r²SCAN+rVV10 run on a shorted capacitor of polar (Pca21) Hf0.5Zr0.5O2 (001) between O-ended RuO2(100) electrodes, 8 cation planes thick, ordered alloy, rutile RuO2 strained to fit the film, abrupt single-domain model, polarization counted from cubic fluorite, with 1/2 H added for each outermost cation at its top interface, polarized toward the top interface (remark: not checked against measurements; an electrode reconstructed; sensitive to spin; sensitive to spin in the reference capacitor; the reference film became distorted at an interface) finished: shift of the top interface's electron barrier from the stoichiometric interface's = 0.10 eV
PBEsol at r²SCAN's lattice run on GaN, substitutional sodium impurity at the gallium site (NaGa), charge +1, C3v symmetry, local vibrational mode: the 2nd highest of 3, mostly of atoms other than the defect's Na, in a phonon gap (remark: its lab check passed, but had no case like this; the ground state's spin is unsure) finished: harmonic wavenumber = 451 cm-1
optB88-vdW//rev-vdW-DF2 run on reaction Rh(EtCp)(chd)* → Rh(cyclo[C(CHCH3)CHCHCHCH])(chd)* + H* on Rh(111) precovered with 7.6 O per nm², 1.57 nm² cell, chd: 1,3-cyclohexadiene (remark: the same calculation in rev-vdW-DF2 missed its lab check on clean surfaces' barriers; the layer rearranges into a lower form than its reference; includes a transfer of charge that depends on the cell, and is probably overstated; the layer has a lower arrangement that the search missed; the barrier may be too high, as the path starts above the reactants' lowest state; counts from the reactant's rearranged layer; the top may be too high, as its layer is in a higher form than the reactant's; the search may have missed a lower arrangement of the layer) finished: activation barrier from the adsorbed reactant = 0.99 eV
HSE06 (partly with r²SCAN force constants) + T-matrix and Boltzmann transport run on β-Ga2O3 in C2/m, Cd on Ga's site, octahedral Ga site, charge -1, no free-carrier scattering, 1e20 defects/cm³ (remark: the same calculation in r2SCAN missed its lab check on dopants that give free carriers; the longest shear waves are probably too slow) finished: mean phonon-defect scattering rate from the mass change alone (1 THz) = 0.032 ns⁻¹